GGA-PBEsol predicts that Ir6MoSi6 [P6/mmm, hexagonal] has a total magnetic moment per atom of 0.1 μB/atom.

PBE+U gives LuNi2O4 [C2/m] a total magnetic moment per atom of 0.4 μB/atom.

AM05 predicts that Co2NiPt [I4/mmm, tetragonal] (lattice fixed to that of Co2NiCu) has a total magnetic moment per atom of 1.0 μB/atom.

GGA-PBE gives Co2Rh [P-3m1, trigonal] a total magnetic moment per atom of 1.4 μB/atom.